[SevenNet-0 (machine-learned potential)] Ru2ZnAl3 intermetallic in No. 123, point defect Li(Zn), substituted fraction x = 1/4: substitution energy = -0.27 eV
[r2SCAN] AlBAs2 in R3m: calculated band gap = 0.86 eV
[r2SCAN] CuNi2Au3Ag3In6 in R3: formation enthalpy = -0.08 eV atom⁻¹
[r2SCAN+rVV10] AA-stacked graphite (C): a-axis lattice constant = 2.457 Å, lattice parameter c = 3.497 Å
[r2SCAN] Ga3Al2P2Sb3 in No. 8: formation enthalpy = -0.36 eV atom⁻¹
[r2SCAN] InGaAsSb in P4mm, (110) surface, 8.1 Å film: average DOS within approximately ±0.2 eV of the Fermi level = 0.150 states/eV per atom
[LDA] CuGe3As4 in Pmn21, (110) surface, 10.4 Å film: surface formation energy = 0.57 J m⁻²
[PBEsol] VO2(R), point defect Ag(V), substituted fraction x = 1/8: average DOS within approximately ±0.4 eV of the Fermi level = 0.482 states/eV per atom, spin polarization ratio near the Fermi energy = 51.89 %, total magnetization of the cell = 3.998 μB, largest atomic spin magnetic moment = 0.623 μB